DFT results

HSE06 predicts that CuGaSi2P4 [I-42m] has a calculated least direct gap of 1.26 eV.
r2SCANh gives ThHfN2H2 [I-42d] a calculated least direct gap of 3.34 eV, a density of 9.99 g/cm³ and an energy above competing phases of 55 meV/atom.
HSE06 predicts that LaLu3S6 [P21/m] has a calculated least direct gap of 1.78 eV.
HSE06 predicts that NaHgF4 [I-4m2] has a calculated least direct gap of 2.43 eV and a density of 4.96 g/cm³.
HSE06 gives AuAtO2 [C2/m] a calculated least direct gap of 0.43 eV.
HSE06 predicts that KPaSe3 [Pm-3m] has a calculated least direct gap of 1.61 eV.
r2SCAN predicts that LiWS2 [P-1] has a calculated least direct gap of 1.16 eV.
HSE06 gives Cs2KOF [P-1] a calculated least direct gap of 2.61 eV.
r2SCAN+rVV10 predicts that V2SI2 [I4/mmm] has a calculated least direct gap of 0.77 eV.
HSE06 gives LiEuBi [Pnma] a calculated least direct gap of 0.32 eV.
HSE06 gives TaNbI8 [Cc] a calculated least direct gap of 1.19 eV.
r2SCAN+U predicts that MgCrO4 (magnesium chromate) [I-4] has a calculated least direct gap of 3.27 eV.